Calculated properties

## SrPt2Ge in P63/mmc, (10-10) surface, 3.8 Å film
PBEsol results
surface energy γ: 1.58 J/m^2

## La2NiGa6(111) surface in Fm-3m, 15.3 Å film
BEEF-vdW results
remark: doubtful: it includes the strain energy of another functional's geometry
surface energy γ: 1.08 J/m^2

## NbCo2Al3(110) surface in P4/mmm, 6.0 Å film
SevenNet-l3i5 (machine-learned potential) results
surface energy γ: 1.90 J/m^2

## magnesium telluride (MgTe) in Pmmn, (010) slab, 14.0 Å film
LDA results
remark: doubtful: it includes the strain energy of another functional's geometry
surface energy γ: 0.31 J/m^2

## Mg3Au4Zn(110) surface in P4/mmm, 9.2 Å film
PBEsol results
surface energy γ: 0.95 J/m^2

## Ag3Al(11-20) surface in R-3m, 7.2 Å film
LDA results
remark: doubtful: it includes the strain energy of another functional's geometry
surface energy γ: 1.24 J/m^2

## Sc3TaNb2C6(010) surface in C2/m, 14.3 Å film
r²SCAN results
surface energy γ: 3.12 J/m^2

## MgSnO2(010) surface in Ama2, 9.3 Å film
r²SCAN+rVV10 results
surface energy γ: 1.03 J/m^2

## Ca4PbTe5(001) surface in I4/mmm, 15.8 Å film
LDA results
remark: doubtful: it includes the strain energy of another functional's geometry
surface energy γ: 0.46 J/m^2

## SrZn2GeSi in I4mm, (100) surface, 8.7 Å film
PET-OMAD-S (machine-learned potential) results
surface energy γ: 0.83 J/m^2

## CoPdNi2(11-20) surface in R3m, 6.4 Å film
HSE06 results
remark: doubtful: it includes the strain energy of another functional's geometry
surface energy γ: 1.23 J/m^2

## Zr2Ti2N3(001) surface in C2/m, 5.1 Å film
PBEsol results
surface energy γ: 2.23 J/m^2